DFT results

DFT (r2SCAN) predicts that PdCoSi<sub>2</sub> (space group Pmn2<sub>1</sub>) (2 + 2 superlattice) has a mean distance from Co to its 10 nearest neighbours of 2.510 Å.